## AuS2Cl2 (P-1, No. 2)
r²SCAN+rVV10 shifted to the HSE06 gap results
refractive index at 589 nm (at 37° from c): 2.32
refractive index at 589 nm (at 55° from a): 2.01
refractive index at 589 nm (at 45° from a): 2.75

## Hg5O4Cl2 (Ibam, No. 72)
r²SCAN results
distance to the next valence band: 0.00 eV

## Cs2PbCdO4 (I-4)
r²SCAN results
r2SCAN gap without the coupling: 1.46 eV

## CrRu5 (Amm2)
r²SCAN results
elastic constant (C44): 166 GPa
elastic constant (C55): 160 GPa
elastic constant (C66): 171 GPa